DFT results

With hybrid DFT (HSE06), we obtain for a (010)-oriented IrTe5 surface [C2/m] (film 4.1 angstroms in thickness) (remark: doubtful) a density of states within about 0.2 eV of the Fermi level of 0.250 states/eV per atom.
With WC, we obtain for hafnium on the tantalum site (site 2 of 4) in ordered Ta0.5Nb0.5As0.125P0.875 [Cm] (1-in-8 replacement) (remark: doubtful: it includes the strain energy of another functional's geometry) a substitution energy of -0.32 eV.
With DFT (r2SCAN), we obtain for CaLaY2In8 [R3m] a density of 6.764 g/cm³, a mean distance to the nearest neighbour of 3.188 Å, a lattice constant a of 6.059 Å, a lattice constant c of 29.54 Å, a mean distance from Y to its 16 nearest neighbours of 3.585 Å and a mean distance from La to its 16 nearest neighbours of 3.591 Å.
Calculations on a neutral gold-on-silver antisite in Ag4Au5Zn4 [P-1] (26-site supercell, all Δμ = 0 relative to the elemental phases) with SOGGA11 (remark: doubtful: it includes the strain energy of another functional's geometry) yield a formation energy of -0.17 eV.
With BEEF-vdW, we obtain for a (100)-oriented Nb2Si2V surface [P4/mbm] (film 13.0 angstroms in thickness) (remark: doubtful: it includes the strain energy of another functional's geometry) a surface energy of 2.68 J/m2.
Calculations on BrClLi4O [Cmcm] with DFT (r2SCAN) yield an energy of mixing from Li4OBr2 and Li4OCl2 in the I4/mmm structure of 5.795 meV/atom.
Calculations on the (010) surface of Si5CGe4 [Cm] (5.6 Å film) with DFT (LDA) (remark: doubtful) yield a work function of 4.96 eV.
With r2SCAN+SOC, we obtain for a neutral platinum-on-scandium antisite in Pt2ScZn [I4/mmm] (32-site supercell, all Δμ = 0 relative to the elemental phases) a formation energy of 2.19 eV.
With rev-vdW-DF2, we obtain for ordered PtSSe0.5Te0.5 [Cm] a density of states within about 0.4 eV of the Fermi level of 0.218 states/eV per atom.
With PET-OMat-S (machine-learned potential), we obtain for Y3MnAl3Ge2 [P-62m] (remark: not the ground state) a lowest optical phonon at the zone centre (negative if imaginary) of 116.6 cm⁻¹.
Calculations on a (001)-oriented Ir5MgSc6 surface [Immm] (film 13.7 angstroms in thickness) with DFT (r2SCAN) yield a calculated band gap of 0.00 eV.
With DFT (r2SCAN), we obtain for a (101) film of Cu2Al5 (about 8 Å thick) (remark: doubtful) a density of states within about 0.2 eV of the Fermi level of 0.330 states/eV per atom.
Calculations on bromine on the chlorine site (4-fold site) in Cl3Rb [R-3m] (1-in-24 replacement) with DFT (r2SCAN) yield a calculated widest gap near the Fermi level of 2.777 eV and a calculated gap between filled and empty levels of 2.777 eV.
Calculations on Ir2Te6V [C2/m] with DFT (r2SCAN) yield a volume of 25.0 Å³/atom.
With DFT (r2SCAN), we obtain for mercury on the gallium site (next to 4 As) in Al3As2Ga3P4 [P-4m2] (1-in-12 replacement) (remark: doubtful) a net spin moment of the cell of 0.333 μB and a largest spin moment on one atom of 0.042 μB.
With vdW-DF-cx, we obtain for CuNiRhZn [F-43m] a density of states within about 0.2 eV of the Fermi level of 1.352 states/eV per atom and a mean Fermi velocity of 2.137 10⁵ m/s.